First-principles data

SrZn2(AsO4)2 (P2_1/c), Li(Zn) center, Wyckoff site 4e at 0.43, 0.07, 0.72, growth conditions giving the lowest defect formation energy
functional: r2SCAN with HSE06 band edges
remark: further charges may be stable
formation energy with Fermi level in mid gap: 0.89 eV

cinnabar-type mercuric telluride, Te(i) center
functional: HSE06
transition level above valence band (+2/0): 0.38 eV
transition level below conduction band (+2/0): 0.58 eV

rhombohedral lanthanum aluminum oxide (R-3c), Mg(Al)-Mg(Al) associate
functional: HSE06
remark: the host may rearrange around Mg_Al–Mg_Al(+2)
net spin moment (charge +2): 2 μB

P2Te2O9 (Cc), F on O's site, site 4a at 0.07 0.09 0.17
functional: r2SCAN with HSE06 band edges
remark: further charges may be stable
unpaired electrons (charge +1): 0.00
unpaired electrons (charge 0): 1
unpaired electrons (charge -1): 0.00

Sr2ZnSbN (P21/m), (100) surface, ending in N over 2 Sr
functional: r2SCAN+rVV10
tensile surface stress averaged over directions: 1.1 N/m

ekanite (Ca2ThSi8O20), v(Ca) center
functional: DD-RSH-CAM
remark: further charges may be stable
transition level above valence band (-1/-2): 3.85 eV
transition level below conduction band (-1/-2): 5.51 eV

MnAlGe (Pnma), (210) surface, ending in MnAlGe over MnAlGe
functional: r2SCAN
work function: 4.2 eV

double perovskite Ba2NiMoO6(100) surface, top layer O, then 2 Ba, from the bulk band edges
functional: HSE06
ionization energy: 4.8 eV

theta-aluminium oxide, N(O)-Si(Al) associate
functional: HSE06
binding energy (positive if they attract) (N_O(+1) + Si_Al(+1) → N_O–Si_Al(+2)): -0.52 eV
binding energy (positive if they attract) (N_O(0) + Si_Al(+1) → N_O–Si_Al(+1)): 0.30 eV
binding energy (positive if they attract) (N_O(-1) + Si_Al(+1) → N_O–Si_Al(0)): 1.31 eV

hafnium aluminum silicide Hf2AlSi2 (Immm), (121) slab, top layer Hf, then Si
functional: r2SCAN
surface energy: 1.4 J/m2

TiAu intermetallic (P4/mmm), (001) slab, top layer a half-occupied layer of Au, then Ti
functional: r2SCAN
outer atoms move out from slab middle (Au): -0.21 Å

gold indium sulfide AuInS (P2_1/c), In(i) center
functional: r2SCAN with HSE06 band edges
transition level above valence band (+1/0): 1.37 eV
transition level below conduction band (+1/0): 0.02 eV

AgInSeS(110) surface (Cc), top layer Ag, then Se, from the bulk band edges
functional: HSE06
ionization energy: 5.9 eV

gadolinium tantalum oxide GdTa3O9 (C2/m), (201) slab, top layer Gd, then 2 O
functional: r2SCAN
surface energy: 0.8 J/m2

cadmium(II) telluride(10-12) surface (P6_422), top layer CdTe, then CdTe and CdTe, from the bulk band edges
functional: r2SCAN+rVV10
ionization energy: 5.5 eV
experiment: CdTe (F-43m): ionisation energy 5.8 eV

silver tin selenide Ag2SnSe3 (Imm2)
functional: r2SCAN+rVV10 with HSE06 band edges
p type limit above valence band: -0.43 eV
n type limit below conduction band: -0.49 eV

ZnGeAsP(001) surface (I2_12_12_1), top layer a half-occupied layer of As, then ZnGe
functional: r2SCAN
outer atoms move out from slab middle (As): 0.10 Å

lanthanum zirconium oxide pyrochlore, Cl(O) center, Wyckoff site 48f, x = 0.42, y = 0.12, z = 0.12, optimal growth conditions for forming this defect
functional: r2SCAN with HSE06 band edges
remark: further charges may be stable
formation energy with Fermi level at valence band top (charge +1): -2.22 eV

Co2GaAl intermetallic (Fm-3m), (100) slab, top layer GaAl, then 2 Co
functional: r2SCAN
work function: 4.0 eV

barium fluoride phosphate(11-20) surface (P6_3/m), top layer a half-occupied layer of Ba4F2, then O, from the bulk band edges
functional: HSE06
ionization energy: 6.2 eV

O1-nickel(IV) oxide, N(O) center, assuming phase equilibrium with the bulk decomposition products
functional: r2SCAN+rVV10 with HSE06 band edges
formation energy with Fermi level at valence band top (charge +1): 3.83 eV
formation energy with Fermi level at valence band top (charge 0): 4.53 eV
formation energy with Fermi level at valence band top (charge -1): 6.18 eV

zinc orthosilicate-III, Al(Zn) center
functional: r2SCAN with HSE06 band edges
remark: further charges may be stable
transition level above valence band (+1/0): 4.58 eV
transition level below conduction band (+1/0): 0.12 eV

Sr2(CN2)Cl2 (C2/m), N(Cl) center, Δμ at the growth limit of lowest defect ΔH_f
functional: r2SCAN with HSE06 band edges
remark: further charges may be stable
formation energy with Fermi level in mid gap: 3.31 eV

OsGa3 (P42/mnm), Ge on Ga's site, site 8j at 0.35 0.35 0.27, in the growth that favours it most
functional: r2SCAN with HSE06 band edges
formation energy with Fermi level in mid gap: 0.06 eV